Simulation summary

Crystal & Symmetry & Case & Theory & Remark & Formation enthalpy [eV/atom] & measured \\
\hline
cubic CaSi2 & P4132 & - & PET-OMat-S (machine-learned potential) & - & -0.31 & CaSi2 (R-3m): formation enthalpy -151 kJ/mol \\
MoSSe & P63mc & - & PBE+D3(BJ) & - & -0.84 & - \\
monoclinic CoPtNi2 & C2/m & - & PBE & - & -0.03 & - \\
In2PSb & P-4m2 & - & PET-OMat-S (machine-learned potential) & - & -0.13 & - \\
CuBiTe2 & P3m1 & - & PW91 & doubtful: it includes the strain energy of another functional's geometry & -0.01 & CuBiTe2 (phase not stated): formation enthalpy -61.3 kJ/mol (298 K, EMF) \\
monoclinic SnGe2S3 & Cm & - & PBEsol & - & -0.34 & - \\
tetragonal HfSi3N4 & P4/mmm & - & optB88-vdW & doubtful: it includes the strain energy of another functional's geometry & -0.23 & - \\
orthorhombic NbTa & Cmmm & - & PBE & - & 0.00 & - \\
trigonal Sn3Ge5Si4 & P3m1 & - & PBEsol & - & 0.11 & - \\
rhombohedral InAlO3 & R3 & - & SevenNet-l3i5 (machine-learned potential) & - & -2.16 & - \\
Nb3CrCo2B & Fd-3m & - & PBE & - & -0.18 & - \\
hexagonal RbLiO & P63/mmc & - & SCAN & - & -1.48 & - \\
hexagonal Li3Cl2Br & P-6m2 & - & PBE & - & -1.72 & - \\
tetragonal Pb2ZrTiO6 & P4mm & - & r2SCAN & doubtful: it includes the strain energy of another functional's geometry & -2.67 & - \\
tetragonal CuGeP2 & I-42d & - & PET-OMat-S (machine-learned potential) & - & -0.06 & - \\
tetragonal HfNbTa2Mo4 & P4/mmm & - & r2SCAN & - & -0.12 & - \\
trigonal Hf2VCN2 & P3m1 & - & PBEsol & doubtful: it includes the strain energy of another functional's geometry & -1.56 & - \\
SnGe3Te4 & Cmmm & - & PET-OMAD-S (machine-learned potential) & - & -0.14 & - \\
orthorhombic Sn2BiNbO6 & Pmm2 & - & PBE & doubtful: it includes the strain energy of another functional's geometry & -1.53 & - \\
monoclinic ScInYGaN4 & P2/m & - & PBE & doubtful: it includes the strain energy of another functional's geometry & -0.73 & - \\
zinc-blende ZnSe & F-43m & - & PET-OMAD-S+D3(BJ) (machine-learned potential) & - & -0.60 & formation enthalpy -168 kJ/mol, or -0.871 eV/atom (cubic) \\
trigonal W4S3Se5 & P3m1 & ordered, space group P3m1, 25% unlike pairs & PBE+D3(BJ) & - & -0.69 & - \\
tetragonal BaSnTi2O6 & I4mm & - & r2SCAN & doubtful: it includes the strain energy of another functional's geometry & -2.95 & - \\
tetragonal Ba2TiTe4 & I4/mmm & - & MACE-MPA-0 (machine-learned potential) & - & -1.28 & - \\
orthorhombic Cu5AgSn2 & Pmm2 & - & MACE-MPA-0 (machine-learned potential) & - & 0.03 & - \\
tetragonal TiMoC2 & P4/mmm & - & PBEsol & - & -0.51 & - \\
marcasite-type RuP2 & Pnnm & - & PBE & - & -0.63 & - \\
Ge2Si3C3Sn2 & R3m & - & PBEsol & doubtful: it includes the strain energy of another functional's geometry & 0.35 & - \\
GaLuO3 & R32 & - & MACE-MPA-0+D3(BJ) (machine-learned potential) & - & -2.92 & - \\
trigonal ZnHg2STe2 & P3m1 & - & MACE-MPA-0 (machine-learned potential) & - & -0.28 & - \\
orthorhombic Pb2RuTaO6 & Pmm2 & - & PBEsol & doubtful: it includes the strain energy of another functional's geometry & -1.78 & - \\
trigonal MgCd2ZnO4 & P3m1 & - & PBEsol & - & -1.51 & - \\